Simulation summary

Crystal & Symmetry & Functional & ΔEf [eV per atom] \\
\hline
GaAl4P4Sb & R3m & LDA & -0.45 \\
ZnIn2SnN4 & Pmm2, No. 25 & r2SCAN & -0.03 \\